| crystal | case | functional | remark | result |
|---|---|---|---|---|
| an isolated pair of neutral K and Co atoms | lowest electronic state found, relative to the separate atoms | scalar-relativistic MP2 | not checked against measurements | interaction energy (0.2 Å apart) 9684.3 eV; interaction energy (0.25 Å apart) 6026.4 eV; interaction energy (0.3 Å apart) 3888.2 eV; interaction energy (0.35 Å apart) 2601.8 eV; interaction energy (0.4 Å apart) 1814.1 eV; interaction energy (0.45 Å apart) 1315.8 eV |
| isolated neutral He–Tl diatomic system | lowest state found, referenced to the free atoms | scalar-relativistic PBE0 | not checked against measurements | interaction energy (0.1 Å apart) 9837.4 eV; interaction energy (0.125 Å apart) 6695.7 eV; interaction energy (0.15 Å apart) 4759.9 eV; interaction energy (0.2 Å apart) 2645.7 eV; interaction energy (0.25 Å apart) 1634.2 eV; interaction energy (0.3 Å apart) 1084.9 eV |
| isolated neutral Zr–La diatomic system | lowest state found, referenced to the free atoms | scalar-relativistic ωB97M-V | not checked against measurements | interaction energy (1.4 Å apart) 50.47 eV; interaction energy (1.5 Å apart) 32.31 eV; interaction energy (1.6 Å apart) 20.21 eV; interaction energy (1.8 Å apart) 6.294 eV; interaction energy (2 Å apart) 0.368 eV; interaction energy (2.2 Å apart) -1.821 eV |
| an isolated pair of neutral Ca and Ge atoms | lowest electronic state found, relative to the separate atoms | scalar-relativistic LDA | not checked against measurements | interaction energy (0.2 Å apart) 11688.3 eV; interaction energy (0.25 Å apart) 7119.7 eV; interaction energy (0.3 Å apart) 4603.3 eV; interaction energy (0.35 Å apart) 3146.4 eV; interaction energy (0.4 Å apart) 2252.8 eV; interaction energy (0.45 Å apart) 1638.9 eV |
| an isolated pair of neutral In and W atoms | lowest electronic state found, relative to the separate atoms | scalar-relativistic MP2 | not checked against measurements; lacks spin-orbit coupling, which matters here | interaction energy (2 Å apart) 3.251 eV; interaction energy (2.2 Å apart) 0.508 eV; interaction energy (2.4 Å apart) -1.395 eV; interaction energy (2.6 Å apart) -1.891 eV |
| isolated neutral Ga–Rb diatomic system | lowest state found, referenced to the free atoms | scalar-relativistic CCSD(T) | not checked against measurements | interaction energy (0.9 Å apart) 208.6 eV; interaction energy (1 Å apart) 135.4 eV; interaction energy (1.1 Å apart) 90.56 eV; interaction energy (1.2 Å apart) 61.64 eV; interaction energy (1.3 Å apart) 42.41 eV; interaction energy (1.4 Å apart) 29.46 eV |
| isolated neutral Sb–Te diatomic system | lowest state found, referenced to the free atoms | scalar-relativistic CCSD(T) | not checked against measurements | interaction energy (1.5 Å apart) 39.33 eV; interaction energy (1.6 Å apart) 26.02 eV; interaction energy (1.8 Å apart) 10.15 eV; interaction energy (2 Å apart) 2.457 eV; interaction energy (2.2 Å apart) -0.999 eV; interaction energy (2.4 Å apart) -2.273 eV |
| an isolated pair of neutral Os and Au atoms | lowest electronic state found, relative to the separate atoms | scalar-relativistic ωB97M-V | not checked against measurements | interaction energy (0.45 Å apart) 7872.0 eV; interaction energy (0.5 Å apart) 5483.6 eV; interaction energy (0.6 Å apart) 2809.9 eV; interaction energy (0.7 Å apart) 1555.5 eV; interaction energy (0.8 Å apart) 897.7 eV; interaction energy (0.9 Å apart) 533.2 eV |
| isolated neutral H–Nb diatomic system | lowest state found, referenced to the free atoms | scalar-relativistic MP2 | not checked against measurements | interaction energy (0.6 Å apart) 63.77 eV; interaction energy (0.7 Å apart) 37.42 eV; interaction energy (0.8 Å apart) 22.28 eV; interaction energy (0.9 Å apart) 13.16 eV; interaction energy (1 Å apart) 7.396 eV; interaction energy (1.1 Å apart) 3.657 eV |
| isolated neutral Zr–I diatomic system | lowest state found, referenced to the free atoms | scalar-relativistic CCSD(T) | not checked against measurements | interaction energy (1.5 Å apart) 40.47 eV; interaction energy (1.6 Å apart) 26.99 eV; interaction energy (1.8 Å apart) 10.55 eV |
| an isolated pair of neutral Br and Sb atoms | lowest electronic state found, relative to the separate atoms | scalar-relativistic Hartree-Fock | not checked against measurements | interaction energy (2.2 Å apart) -0.572 eV; interaction energy (2.4 Å apart) -1.357 eV |
| isolated neutral P–Zr diatomic system | lowest state found, referenced to the free atoms | scalar-relativistic PBE0 | not checked against measurements | interaction energy (0.5 Å apart) 1162.9 eV; interaction energy (0.6 Å apart) 657.5 eV; interaction energy (0.7 Å apart) 406.1 eV; interaction energy (0.8 Å apart) 265.2 eV; interaction energy (0.9 Å apart) 174.1 eV; interaction energy (1 Å apart) 113.1 eV |